a-InGaZnO (In:Ga:Zn = 4:1:1), O atom (neighbours Ga at 1.93 Å (which has 4 O), Ga at 2.08 Å (4 O), In at 2.13 Å (6 O), In at 2.21 Å (6 O); 2.58 Å from the defect) at interstitial H (charge -1; as H on metal; nearest metals Ga at 1.6 Å, In at 2.8 Å, In at 3.1 Å, In at 3.3 Å and Ga at 3.3 Å) | r2SCAN ΔSCF (remark: not checked against measurements; a learned potential made the glass; usually not the lowest form at this charge; without the cell's charged background, about 0.2 eV higher per unit of positive charge) | O 1s core-level binding energy shift relative to the O average in the defect-free film -0.10 eV
amorphous Si2N2O with 1.7 NH2, 3.4 OH and 3.4 NH per nm², O atom (bonded to C, and to Si of the surface; accepting an H bond from O) of intact adsorbed butanal, coverage 0.85 per nm² | PBEsol ΔSCF on r2SCAN+rVV10 geometries (remark: not checked against measurements; one small patch, and a learned potential made the glass; the surface is metastable, as it has a lower form) | core-level O 1s binding-energy shift (relative to O bonded to C in gaseous butanal) -1.32 eV
hydroxylated wurtzite ZnO(0001), with 5.6 bridging OH per nm², O atom (bonded to H and C, and to Zn of the surface; donating an H bond to O) of intact adsorbed HCOOH, coverage 0.92 per nm² | HSE06 ΔSCF on r2SCAN+rVV10 geometries (remark: not checked against measurements; the slab has an unscreened polarization field; at best metastable, as a reacted form is lower; a bond of the surface opens) | O 1s core-level shift with respect to the O atom bound to H and C in gaseous HCOOH -4.95 eV
amorphous ternary oxide containing indium and zinc in a mole ratio of 2 to 1, O atom (of a hydroxyl; neighbours In at 2.21 Å (which has 6 O), In at 2.23 Å (5 O); H at 0.986 Å; 0.99 Å from the defect) at an O vacancy holding two H (charge +2; as one H on metal and a hydroxyl; the missing O was bonded to 4 In; nearest metals In at 1.9 Å, In at 2.0 Å, In at 2.4 Å, In at 2.6 Å and In at 3.3 Å) | LAK ΔSCF on r2SCAN geometries (remark: a learned potential made the glass; includes a lasting rearrangement of the glass; without the cell's charged background, about 0.2 eV higher per unit of positive charge) | O 1s core-level binding energy shift relative to the O average in the defect-free film 1.43 eV
amorphous Ga-Zn oxide (Ga:Zn = 1:5), O atom (neighbours Zn at 1.96 Å (which has 4 O), Zn at 1.97 Å (4 O), Zn at 2.04 Å (4 O), Zn at 2.05 Å (4 O)), defect-free, quenched sample 6 | HSE06 ΔSCF on r2SCAN geometries (remark: not checked against measurements; a learned potential made the glass) | O 1s core-level binding energy shift relative to the O average in the defect-free film 0.45 eV
fluorinated anatase TiO2(101), with 5.2 terminal F and 5.2 bridging F per nm², O atom (bonded to C, and to Ti of the surface) of intact adsorbed acetylacetone (enol), coverage 0.86 per nm² | r2SCAN ΔSCF on r2SCAN+rVV10 geometries (remark: not checked against measurements; a bond of the surface opens) | ΔBE(O 1s) relative to gas-phase acacH (O bonded to C) 1.36 eV | initial-state part of the O 1s shift (relative to O bonded to C in gaseous Hacac) 2.99 eV | final-state relaxation contribution to the O 1s core-level shift, referenced to O bonded to C in the free Hacac molecule -1.63 eV
monoclinic ZrO2, copper incorporated on the zirconium sublattice, charge -1, atom: O with 3 Zr at 2.04 to 2.18 Å, 3.1 Å from the defect | HSE06 ΔSCF on r2SCAN geometries (remark: such values missed their lab check; the ground state's spin is unsure) | O 1s core-level shift relative to the same site in the perfect crystal -0.97 eV | O 1s BE shift referenced to the mean over O sites in the pristine host -0.72 eV
amorphous HfO2/amorphous In3GaZn2O8 heterostructure, O atom (bonded to 1 Zn at 1.99 Å and 3 In at 2.10 to 2.27 Å; 0.2 Å from the defect's centre; 4.1 Å into the amorphous In3GaZn2O8 from the interface) at an O vacancy (charge +2; 4.0 Å into the amorphous In3GaZn2O8 from the interface) in a stack | HSE06 ΔSCF (remark: atoms' shifts narrowly missed their lab check; one small model of the interface; atoms move off their sites; the defect has rebonded away from its first site) | O 1s core-level shift with respect to the mean binding energy in the interior of a-In3GaZn2O8 without the defect 0.79 eV
amorphous SiO2 layer between (0001)-oriented ruthenium electrodes with an additional 1.1 oxygen atoms per square nanometre, O atom (bonded to 1 Si at 1.60 Å and 1 Ti at 1.82 Å with an angle of 155°; bonded to the added Ti; 3.8 Å into the amorphous SiO2 from the electrode's outer plane) at Ti on Si's site (2.6 Å into the amorphous SiO2 from the electrode's outer plane) in a stack | PBEsol ΔSCF on r2SCAN geometries (remark: atoms' shifts narrowly missed their lab check; one small model of the interface; the shift's zero is unsure by a few tenths of an eV) | O 1s binding energy shift with respect to the average in defect-free amorphous SiO2 at 3–5.5 Å from the metal -1.39 eV | O 1s core-level shift in the initial-state approximation, referenced to the average over sites 3–5.5 Å from the metal in defect-free a-SiO2 -0.59 eV | final-state component of the O 1s CLS vs. the mean line in defect-free a-SiO2 at 3–5.5 Å from the metal -0.80 eV
bare MgO(100), O atom (bonded to C; accepting an H bond from O) of intact adsorbed hexafluoroacetylacetone (enol), coverage 0.71 per nm² | HSE06 ΔSCF on r2SCAN+rVV10 geometries (remark: not checked against measurements; at best metastable, as a reacted form is lower; a bond of the surface opens) | core-level O 1s binding-energy shift relative to O bonded to C in gaseous Hhfac -3.35 eV
amorphous In-Zn oxide (In:Zn = 5:1), O atom (neighbours Zn at 2.09 Å (which has 4 O), In at 2.11 Å (5 O), In at 2.16 Å (5 O), In at 2.21 Å (6 O)), defect-free, quenched sample 6 | LAK ΔSCF on r2SCAN geometries (remark: not checked against measurements; a learned potential made the glass) | O 1s core-level binding energy shift relative to the O average in the defect-free film 0.58 eV
amorphous HfO2 with 6.7 F atoms/nm², O atom (bonded to C) of intact adsorbed CO2, coverage 0.84 per nm² | HSE06 ΔSCF on r2SCAN+rVV10 geometries (remark: not checked against measurements; one small patch, and a learned potential made the glass; the surface is metastable, as it has a lower form; a bond of the surface opens; less sure, as electrons probably drifted into a level that the hole pulls down) | O 1s BE shift (reference: O attached to C in CO2 vapor) -0.07 eV
hexagonal La2O3 [P-3m1], Bi on La's site, charge -2, atom: O with 1 Bi at 2.48 Å and 5 La at 2.54 to 2.77 Å, 2.5 Å from the defect | PBEsol ΔSCF on r2SCAN geometries (remark: such values missed their lab check; metastable, as the same atoms form a lower defect) | O 1s core-level shift relative to the same site in the perfect crystal 0.08 eV | O 1s BE shift referenced to the mean over O sites in the pristine host -0.18 eV
bare TiN(100), O atom (in C9H21O3Ti; bonded to C and Ti, and to Ti of the surface; one of 3 alike) of the adsorbed product of the step Ti(OiPr)4 → Ti(OiPr)3* + OiPr*, coverage 0.86 per nm² | r2SCAN ΔSCF on r2SCAN+rVV10 geometries (remark: not checked against measurements; not fully relaxed in its magnetic state; the product may have lower forms; the hole is probably overscreened in this small cell) | core-level O 1s binding-energy shift (relative to O bonded to C and Ti in gaseous Ti(OiPr)4, after adding the adsorbate-free surface's work function) -1.31 eV | final-state (screening) part of the O 1s shift (relative to O bonded to C and Ti in gaseous Ti(OiPr)4, after adding the adsorbate-free surface's work function) -1.89 eV
amorphous In-Ga oxide (In:Ga = 1:1), O atom (neighbours Ga at 1.98 Å (which has 5 O), In at 2.03 Å (4 O), In at 2.16 Å (5 O); 2.78 Å from the defect) at an O vacancy (charge +2; the missing O was bonded to 1 In and 2 Ga; nearest metals In at 2.4 Å, Ga at 2.9 Å, In at 3.3 Å, Ga at 3.4 Å and Ga at 3.5 Å) | r2SCAN ΔSCF (remark: not checked against measurements; a learned potential made the glass; includes a lasting rearrangement of the glass; without the cell's charged background, about 0.2 eV higher per unit of positive charge) | O 1s core-level binding energy shift relative to the O average in the defect-free film 0.03 eV
sandwich of non-crystalline ZrO2 between TiN(001) slabs (oxygen content raised by 5.2 atoms per nm²), O atom (bonded to 2 Zr at 1.96 to 2.11 Å with an angle of 120°; 1.4 Å from the defect's centre; 4.3 Å into the amorphous ZrO2 from the electrode's outer plane) at an O vacancy (4.1 Å into the amorphous ZrO2 from the electrode's outer plane) in a stack | r2SCAN ΔSCF (remark: atoms' shifts narrowly missed their lab check; one small model of the interface; includes a wider rearrangement of the stack; atoms move off their sites; a lower structure may be missing) | ΔBE (O 1s, same atom, with defect minus without) 0.42 eV